A (110)-cut slab of MgZr<sub>2</sub>Pt (~12 Å thick) was studied in GGA-PBEsol, where its DOS near E<sub>F</sub> (about ±0.2 eV) equals 0.733 states/eV per atom.

Within GGA-PBEsol, the La<sub>2</sub>O (110) surface (P4/mmm, No. 123) (7.7 Å thick film) (remark: doubtful) is found to have a DOS near E<sub>F</sub> (about ±0.2 eV) of 0.740 states/eV per atom.

the Ba<sub>2</sub>Zn (110) surface (I4/mmm, No. 139) (14.3 Å thick film) was studied in GGA-PBEsol, where its DOS near E<sub>F</sub> (about ±0.2 eV) equals 1.098 states/eV per atom.

The (010) surface of PdNiSn4 (P21/c) (13.9 Å film) was studied in r2SCAN+rVV10 (remark: doubtful), where its DOS near E<sub>F</sub> (about ±0.2 eV) equals 0.342 states/eV per atom.